Calculations on Zn2CuTi3 (110) (P4/mmm) (5.9 Å slab) with HSE03 yield a computed VBM–CBM gap of 0.00 eV.

With Stillinger-Weber (force field), we obtain for HgZn4Te5 (Imm2) an isotropic shear modulus μ (Hill approximation) of 18.95 GPa, a VRH-averaged elastic modulus E of 50.53 GPa, a Poisson's ratio from the Hill-averaged bulk and shear moduli of 0.333, a longitudinal sound speed in the polycrystalline material of 3.489 km/s, a shear sound speed (polycrystalline) of 1.746 km/s and a Debye temperature from elastic constants of 189.0 K.

Calculations on Al3RhMg2 (10-10) (P6_3/mmc) (13.6 Å slab) with mTASK yield an electronic density of states near the Fermi level (within about 0.2 eV) of 0.360 states/eV per atom.

With HSEsol, we obtain for Al4CuPt (100) (C2/m) (20.2 Å slab) (remark: doubtful: it includes the strain energy of another functional's geometry) a surface energy σ of 1.41 J/m^2.

Calculations on a two-dimensional crystal of SbAt3 (R-3) (2 monolayers) with HSE03 yield an electron affinity (EA) of 4.11 eV.

With GGA-PBEsol, we obtain for a N-for-O substitution (N_O) (site 1 of 4) in Cr2SrBa2O8 (R3m) (1-in-16 replacement) an electronic density of states near the Fermi level (within about 0.4 eV) of 0.355 states/eV per atom, a near-EF spin polarization of 82.33 %, a total spin moment ms of the cell of 3 μ_B and a largest local spin magnetic moment μ_spin of 0.801 μ_B.

With HSE12s, we obtain for Cd substituting for Ga (next to 3 As and 1 Te) in Ga5As3Te3 (Pmm2) (1 in 15) an electronic density of states near the Fermi level (within about 0.4 eV) of 0.091 states/eV per atom.

Calculations on Rh2YAs2 (P4/nmm) with MS1 (remark: doubtful: it includes the strain energy of another functional's geometry) yield a formation enthalpy of -0.99 eV/atom.

With PET-MAD-S 1.6 (machine-learned potential), we obtain for a Zn-for-In substitution (Zn_In) in In2La6NO (Fm-3m) (1-in-8 replacement) an energy of substitution of 1.50 eV.

Calculations on Nb5Te4 (110) (I4/m) (14.5 Å slab) with SOGGA (remark: doubtful: it includes the strain energy of another functional's geometry) yield a surface energy σ of 0.56 J/m^2.

Calculations on NbLiO2 (11-20) (R3m) (7.2 Å slab) with r²SCAN yield an electron affinity (EA) of 2.67 eV.

With r²SCAN, we obtain for Ni2BiSbAsP (P21) a mean nearest-neighbour (NN) distance of arsenic for a coordination number of 3 of 2.384 Å and a mean nearest-neighbour (NN) distance of phosphorus for a coordination number of 3 of 2.357 Å.

With DFT-LDA, we obtain for Pt3Ba (R-3m) (remark: doubtful: it includes the strain energy of another functional's geometry) a formation enthalpy of -0.54 eV/atom.

With RPA@r2SCAN, we obtain for Co6Si3Ge (Cm) a formation enthalpy of -0.13 eV/atom.

Calculations on Al5As3Sb2 (11-20) (R3m) (6.2 Å slab) with DFT-LDA (remark: doubtful: it includes the strain energy of another functional's geometry) yield a surface energy σ of 0.79 J/m^2.

Calculations on Al6Au5Ag3 (Amm2) with r²SCAN yield a cell volume per atom of 16.4 Å³/atom.

With r2SCAN+D3(BJ), we obtain for a neutral missing Ga atom (v_Ga) (site 3 of 6) in Ga6P3As2Sb (Pm) (24-atom simulation cell, with respect to the elemental phases) an E_f of 3.20 eV.

Calculations on Sn2GeSi2 (110) (C2/m) (hydrogen-terminated film, 8.2 Å thick) with GGA-PBEsol yield a z_max − z_min of the non-H nuclei in the slab of 7.851 Å and a smallest separation between two non-hydrogen atoms of 2.352 Å.

With WC, we obtain for a neutral Au antisite on the Ga site (Au_Ga) (4-fold site) in Ga2ZnAuCa (Imm2) (supercell of 25 atoms) an electronic density of states near the Fermi level (within about 0.4 eV) of 0.395 states/eV per atom.

Calculations on neutral O at an interstitial site (O_i) in ZnCd6MgSe8 (I-4m2) (supercell of 32 atoms) with revM11 yield a computed widest DOS gap near the Fermi level EF of 6.151 eV and a computed energy separation between the highest filled and lowest empty states of 6.151 eV.

Calculations on Rh20Cr3V (Fmm2) with HSE yield a computed VBM–CBM gap of 0.00 eV.

With PET-MAD-S 1.6 (machine-learned potential), we obtain for Ru5Zr4Sc (110) (P4/mmm) (6.8 Å slab) a surface energy σ of 2.45 J/m^2.

With r2SCAN+rVV10, we obtain for InCo2Y2 (C2/c) a magnetization M of 0.24 μ_B/atom.

Calculations on Au2TaZr7C4As2 (P3m1) (middle one of the dopant pairs) with GGA-PBEsol yield an electronic density of states near the Fermi level (within about 0.4 eV) of 0.517 states/eV per atom.

With optPBE-vdW, we obtain for MoKRbCl4Br2 (C2) (remark: doubtful: it includes the strain energy of another functional's geometry) a formation enthalpy of -1.57 eV/atom.

Calculations on YSc4Al3N8 (R3m) with r²SCAN yield a formation enthalpy of -1.75 eV/atom.

With HSEsol+SOC, we obtain for the (101) surface of MgTaN2 (I41/amd) (11.5 Å film) an electronic density of states near the Fermi level (within about 0.2 eV) of 0.186 states/eV per atom.

With PET-MAD-S 1.6 (machine-learned potential), we obtain for Tl2MgCl4 (001) (C2/m) (15.1 Å slab) a surface energy σ of 0.12 J/m^2.

Calculations on CSi7 (100) (C2/m) (7.5 Å slab) with MS-B86bl yield an electronic density of states near the Fermi level (within about 0.2 eV) of 0.315 states/eV per atom.

Calculations on a two-dimensional crystal of MoTaTe4 (Pmn2_1) (1L) with rVV10 yield a cleaving energy of 0.50 J/m^2.

With HSE, we obtain for Zr2SiGeO8 (I-4m2) a volumetric mass density of 5.034 g cm⁻³, a mean nearest-neighbour (NN) spacing of 1.755 Å, a lattice parameter along the a axis of 6.662 Å, a lattice constant c of 6.111 Å and a mean nearest-neighbour (NN) distance of zirconium for a coordination number of 8 of 2.207 Å.

With GGA-PBEsol, we obtain for Sn3Si3N8 (Cc) a relative permittivity εr (electronic contribution, averaged over directions) of 5.456 and a long-wavelength refractive index n∞ averaged over polarisation directions of 2.336.